| crystal | symmetry | system | functional | remark | result |
|---|---|---|---|---|---|
| C | Fd-3m | Si on C's site next to interstitial H, net spin 1 μB at charge 0 and 0 μB at charge -1, in a metastable form at charge -1 | r2SCAN | the pair isn't bound at some charges; such values missed their lab check | relaxation energy (charge 0, from the geometry of charge -1) 0.14 eV; Huang Rhys factor (charge 0, from the geometry of charge -1) 1.3; effective phonon energy (charge 0, along the 0/-1 configuration coordinate) 101 meV; relaxation energy (charge -1, from the geometry of charge 0) 0.14 eV; Huang Rhys factor (charge -1, from the geometry of charge 0) 1.4; effective phonon energy (charge -1, along the 0/-1 configuration coordinate) 102 meV |
| the gas-phase protolysis Ru(CH3)Cp(CO)2 + CH3CH2OH → Ru(CH3CH2O)Cp(CO)2 + CH4 | - | - | ωB97M-V//ωB97X-D3(BJ) | - | Eckart tunneling factor at the highest transition state (100 °C) 2.1; Eckart tunneling factor at the highest transition state (200 °C) 1.6; Eckart tunneling factor at the highest transition state (300 °C) 1.3; Eckart tunneling factor at the highest transition state (400 °C) 1.2 |
| (010) 180° DW in polar Pca21-phase Zr₀.₈₇₅Ce₀.₁₂₅O₂ | - | tetragonal pattern carried through the wall, polar layers unshifted, one random solid-solution snapshot, N = 216 sites | PBEsol on r2SCAN+rVV10 geometries | not checked against measurements; the walls aren't all flat | wall energy 167 mJ/m² |
| hydroxylated m-HfO₂(1̄11) with 2.3 terminal OH, 2.3 bridging OH and 2.3 H₂O per nm² | - | Si atom (bonded to 3 C and Cl) of intact adsorbed SiMe3Cl, areal coverage of 0.76 per square nanometer | PBEsol ΔSCF on r2SCAN+rVV10 geometries | not checked against measurements | core-level Si 2p3/2 binding-energy shift (relative to Si bonded to 3 C and Cl in gaseous SiMe3Cl) -0.43 eV |
| Ge(111):H with one H per top Ge | - | etch step (*Ge)GeF3 + F(g) → *Ge• + GeF4(g) (F• breaking the last Ge-Ge back bond), simulation cell with a 1.25 nm² cross-section parallel to the surface | rev-vdW-DF2//r2SCAN+rVV10 | not checked against measurements; its electronic state is in doubt | reaction energy (from the separated reactants to the separated products) -2.80 eV |
| bare In₀.₅Ga₀.₅As (110) substrate | - | O atom (bonded to C, and to Ga of the surface; accepting an H bond from O) of intact adsorbed acetylacetone (enol), areal coverage of 0.69 per square nanometer | HSE06 ΔSCF on r2SCAN+rVV10 geometries | its lab check passed, but had no case like this; the alloy is an ordered stand-in; less sure, as electrons probably drifted into a level that the hole pulls down | core-level O 1s binding energy (from the vacuum level of the adsorbate-free surface, calibrated to one measured line) 537.38 eV |
| O vacancy with added 2 H near the interface of SiO2 on relaxed Si0.25Ge0.75(001) | - | depth in a-SiO₂ = 0.0 Å, relative to interface 1 | TASK | one site in one model; shallow levels aren't counted | stable charge across the gap of Si0.25Ge0.75 0.00 e |
| amorphous In-Ga-Zn oxide (In:Ga:Zn = 4:1:1) | - | O atom (neighbours In at 2.09 Å (which has 5 O), In at 2.10 Å (5 O), In at 2.13 Å (5 O), In at 2.26 Å (5 O); 2.72 Å from the defect) at an O vacancy (charge 0; the missing O was bonded to 3 In and 2 Zn; nearest metals In at 1.5 Å, In at 2.3 Å, In at 2.4 Å, Zn at 2.4 Å and Zn at 2.5 Å), 1 eV broadening, energy scale calibrated to ZnO's measured peak | LAK with a full core hole on r2SCAN geometries | such values missed their lab check; a learned potential made the glass | onset of the O K-edge absorption (where the cross-section reaches 0.25 Mb) 531.84 eV; centroid of the O K-edge absorption (over 528 to 548 eV) 538.43 eV; peak energy of the O K-edge absorption (1st of 3 peaks) 533.2 eV; peak energy of the O K-edge absorption (2nd of 3 peaks) 539.4 eV; peak energy of the O K-edge absorption (3rd of 3 peaks) 546.5 eV |
| cubic MgO | #225 | vacancy on the magnesium sublattice, spin state with total moment 1 μB for defect charge -1 and 0 μB for defect charge -2 | HISS | this method missed its lab check | transition level above valence band (-1/-2) 1.58 eV; transition level below conduction band (-1/-2) 6.23 eV |
| cubic Ga₃AlP₄ | #215 | iridium substituting for aluminum, ordered phase of the alloy | r2SCAN | - | Bader charge of the Ir atom (defect charge +2) -0.15 e; Bader charge of the Ir atom (defect charge +1) -0.15 e |
| TiC | Fm-3m | Pd migration by the vacancy mechanism, on C's site, paired with a vacancy of C | RPBE on r2SCAN geometries | not checked against measurements; activation energies built on it missed their lab check | migration barrier (in all three dimensions) 2.49 eV; top of the highest hop in which the guest moves (above the lowest guest-vacancy pair) 0.77 eV |
| Ga-Zn-O in the amorphous phase (Ga:Zn at. ratio 2:1) | - | Ga atom (bonded to 4 O; 3.75 Å from the defect) at an O vacancy holding two H (charge 0; as two H on metals; the missing O was bonded to 2 Ga and 1 Zn; nearest metals Ga at 1.7 Å, Zn at 1.8 Å, Ga at 2.1 Å, Ga at 3.0 Å and Ga at 3.3 Å) | LAK on r2SCAN geometries | such values missed their lab check; a learned potential made the glass | quadrupole coupling C_Q of ⁷¹Ga 10.3 MHz |
| non-crystalline In–Ga–Zn oxide with [In]:[Ga]:[Zn] = 1:3:6 | - | O atom (neighbours Ga at 1.80 Å (which has 4 O), Zn at 1.94 Å (4 O), Zn at 1.99 Å (4 O)), pristine, quenched model 7, 1 eV broadening, energies calibrated against the measured ZnO peak | r2SCAN with a full core hole | not checked against measurements; a learned potential made the glass | peak cross-section of the O K-edge absorption (1st of 2 peaks) 1.11 Mb; peak cross-section of the O K-edge absorption (2nd of 2 peaks) 0.42 Mb |
| alpha-SnO | P4/nmm | Y on Sn's site next to Y on Sn's site, charge 0, atom: O with 2 Y at 2.10 to 2.17 Å, 1 Sn at 2.31 Å and 1 O at 2.70 Å, part of the defect | HSE06 ΔSCF on r2SCAN geometries | such values missed their lab check | core-level O 1s binding-energy shift (relative to the perfect crystal) -0.74 eV |
| gaseous SeMe(NiPr2) | - | name: (diisopropylamido)(methyl)selenium | binary-encounter-Bethe (BEB) theory on Hartree-Fock orbitals with an ωB97M-V threshold | not checked against measurements | total electron-impact ionization cross section at 8 eV 0.0352 Å²; total electron-impact ionization cross section at 10 eV 0.780 Å²; total electron-impact ionization cross section at 12 eV 1.65 Å²; total electron-impact ionization cross section at 15 eV 3.80 Å²; total electron-impact ionization cross section at 20 eV 9.29 Å²; total electron-impact ionization cross section at 30 eV 17.4 Å² |
| COOH on Rh(111) with 1.9 preadsorbed MeCp ligands per nm² | - | 1.57 nm² of surface per periodic cell | rev-vdW-DF2 | this method missed its lab check on clean surfaces | formation energy (against H2O(g), CH4(g) and H2(g)) 1.05 eV |